tetragonal Ti<sub>2</sub>ZrZn [P4mm, No. 99] by DFT (LDA) => D(E) averaged from about 0.2 eV below to about 0.2 eV above E<sub>F</sub> 1.021 states/eV per atom, average electron speed at the Fermi level 2.564 10⁵ m/s
tetragonal TaCo<sub>2</sub>B<sub>2</sub> [I4/mmm, No. 139], -1.5% isotropic strain within the (110) plane by AM05 => D(E) averaged from about 0.2 eV below to about 0.2 eV above E<sub>F</sub> 0.566 states/eV per atom, ΔE vs. the undeformed cell 9.928 meV per atom, mean biaxial stress (tension positive) -11.50 GPa
hexagonal VO<sub>2</sub> (vanadium dioxide) [P6<sub>3</sub>/mmc, No. 194] by r2SCAN+rVV10 => D(E) averaged from about 0.2 eV below to about 0.2 eV above E<sub>F</sub> 0.414 states/eV per atom, spin polarisation of the electronic states near the Fermi level -74.52 %, maximum site-projected spin moment 0.795 μ_B
rhombohedral CdHg<sub>2</sub>Mn<sub>2</sub>O<sub>5</sub> [R3m, No. 160] by r2SCAN+rVV10 => D(E) averaged from about 0.2 eV below to about 0.2 eV above E<sub>F</sub> 0.169 states/eV per atom, spin polarisation of the electronic states near the Fermi level 57.01 %, maximum site-projected spin moment 4.033 μ_B